Ru(tmm)(CO)3 adsorbed on Ru(10-15) precovered with 8.9 O per nm² (1.69 nm² cell, tmm: trimethylenemethane) was studied in r2SCAN+rVV10//rev-vdW-DF2 (remark: the same calculation in rev-vdW-DF2 missed its lab check on clean surfaces; the layer rearranges into a higher form than its reference, and a lower one may exist; an adsorbed state may be short-lived; it may split as it lands; the layer has a lower arrangement that the search missed; the search may have missed a lower arrangement of the layer), where its E<sub>ads</sub> − E<sub>ads</sub>(clean surface), positive if weaker equals 2.02 eV.
SiH<sub>4</sub> on acac-precovered Mo(110) (1.7 acac/nm²) (1.75 nm² cell, acac: acetylacetonate) was studied in optB88-vdW//rev-vdW-DF2 (remark: the same calculation in rev-vdW-DF2 missed its lab check on clean surfaces; the layer rearranges into a higher form than its reference, and a lower one may exist; an adsorbed state may be short-lived; it may split as it lands; the search may have missed a lower arrangement of the layer; the clean surface's cell may differ in width), where its E<sub>ads</sub> − E<sub>ads</sub>(clean surface), positive if weaker equals 0.26 eV.